- Mo2IrNiGe2 in P-4m2: MACE-MPA-0 (machine-learned potential) average volume per atom 14 Å³ per atom
- Y2BiO2 in I4/mmm, Pd substituting for Bi, 1 in 5: r²SCAN substitution energy E_sub 1.0 eV
- hexagonal La3IrNi2Zn3 in P-62m, (10-10) surface, slab thickness = 6.2 Å: HSE mean density of states in a window of roughly ±0.2 eV centred on E_F 0.588 states/eV per atom
- hexagonal Ta2IrAl3 in P6_3/mmc, (10-10) surface, slab thickness = 8.9 Å: r²SCAN mean density of states in a window of roughly ±0.2 eV centred on E_F 0.417 states/eV per atom
- tetragonal CdS (cadmium(II) sulfide) in P4_2/mnm, (110) surface, slab thickness = 17.5 Å: r²SCAN (remark: doubtful) WF 4.8 eV [lab value: CdS (P63mc): work function = 5.01 eV]
- cubic Ba2CaFeO6 in Fm-3m, (110) surface, slab thickness = 5.8 Å: DFT-LDA (remark: doubtful: it includes the strain energy of another functional's geometry) E_surf 1.2 J/m2
- cubic LaAgZn2 in Fm-3m, neutral vacant La site (Va_La), 32 atoms per supercell: HSE mean density of states in a window of roughly ±0.4 eV centred on E_F 0.489 states/eV per atom
- cubic HfNbMn2 in Fm-3m, (110) surface, slab thickness = 8.7 Å: GGA-PBEsol mean density of states in a window of roughly ±0.2 eV centred on E_F 0.992 states/eV per atom, spin polarisation of the electronic states near the Fermi level -41.35 %, largest atomic spin magnetic moment 1.840 Bohr magnetons
- monoclinic ordered Cs0.5Rb0.5InO in Cm, (010) surface, slab thickness = 7.1 Å: HSE (remark: doubtful: the cells may differ in a second way, such as a distortion that only some of them made, so their differences needn't come from the stated change) computed direct gap E_g,dir 1.599 eV
- orthorhombic CdHg2Se2Te in Cmc2_1, (110) surface, slab thickness = 19.8 Å: HSE electron affinity 4.7 eV
- monoclinic KFeGaH6 in C2: r²SCAN lattice parameter along the a axis 4.297 Å, unit cell dimension b 7.441 Å, density 3.016 g/cm^3, average distance from each atom to its closest neighbor 1.706 Å
- tetragonal Mn2AgAl3 in P4/mmm: r2SCAN+rVV10 mean density of states in a window of roughly ±0.4 eV centred on E_F 0.409 states/eV per atom, spin polarisation of the electronic states near the Fermi level -11.10 %, largest atomic spin magnetic moment 2.855 Bohr magnetons
- monoclinic YTiSi2O7 in C2: PBEsol+U largest atomic spin magnetic moment 0.913 Bohr magnetons
- orthorhombic Pt3AgCu8 in Pmmm, Pd at the Pt position (Pd_Pt) (next to 12 Cu), substituted fraction x = 1/12: PET-OMat-S (machine-learned potential) substitution energy E_sub 0.1 eV
- tetragonal ordered NaGa0.5Al0.5O2 in I-4: r²SCAN average volume per atom 12 Å³ per atom
- GdHg, (110) film, about 13 Å thick: r²SCAN WF 3.4 eV
- LiInI4O12, Ge at the I position (Ge_I) (site 2 of 2) in a sheet, substituted fraction x = 1/8: HISS computed HOMO-LUMO energy gap ΔE_HL 2.492 eV, total spin moment per cell 1 Bohr magnetons, largest atomic spin magnetic moment 0.441 Bohr magnetons
- TiSnPt2Se8 in P-1, Sb substituting for Se (site 4 of 4), 1 in 16: r2SCAN+rVV10 mean density of states in a window of roughly ±0.4 eV centred on E_F 0.253 states/eV per atom
- tetragonal LaScP in I4/mmm, (100) surface, slab thickness = 8.3 Å: HISS+SOC WF 2.9 eV
- La3AgO6 in P2/m, (110) surface, 6.4 Å film: r2SCAN+D3(BJ)-ATM valence band maximum below the vacuum level 5.5 eV
- tetragonal Sr2MnTe2F2 in P-4m2: r²SCAN largest atomic spin magnetic moment 4.409 Bohr magnetons
- monoclinic Sr2Pt2In in C2/c, (010) surface, slab thickness = 11.9 Å: PET-OMat-S (machine-learned potential) E_surf 0.8 J/m2
- FePdNi3 in P-1: GGA-PBEsol magnetic moment per atom 1.0 Bohr magnetons per atom
- rhombohedral Ba5CaSi12 in R3m, middle dopant pair: GGA-PBEsol (remark: doubtful: the result may have an error that comes from the set-up or the analysis) defect pairing energy (negative when pairing is favourable) -0.033 eV
- tetragonal Sr2SnO4 (distrontium stannate) in P4_2/ncm, Br at the O position (Br_O) (site 3 of 3), substituted fraction x = 1/16: r²SCAN lattice parameter along the a axis 5.883 Å, c-axis length 12.97 Å, average distance from the impurity site to its closest neighbour 2.740 Å, change in average atomic volume 7.165 %
- monoclinic ordered CaPtSi0.5Ge0.5 in P2_1: BEEF-vdW ΔH_f -0.9 eV atom⁻¹
- tetragonal Cs2RuCl4Br2 in I4/mmm: r²SCAN (remark: doubtful: the run may have ended in a false, metastable or unconverged electronic or spin state) computed electronic band gap 0.0 eV
- ZrCoZnIn in F-43m, neutral In vacancy, 32-atom cell, from the pure elements: MACE-MPA-0 (machine-learned potential) formation enthalpy 0.5 eV
- hexagonal CoMoP2 in P6_3/mmc, (11-20) surface, slab thickness = 8.2 Å: GGA-PBEsol mean density of states in a window of roughly ±0.2 eV centred on E_F 0.725 states/eV per atom
- orthorhombic AuBiOS in Cmme: BLYP mean density of states in a window of roughly ±0.4 eV centred on E_F 0.044 states/eV per atom
- tetragonal AuCuIn4 in P4/mmm, (101) surface, slab thickness = 3.7 Å: WC (remark: doubtful: it includes the strain energy of another functional's geometry) E_surf 0.7 J/m2
- tetragonal Sc5RuAu4 in P4/mmm, (101) surface, slab thickness = 12.9 Å: HSE WF 3.6 eV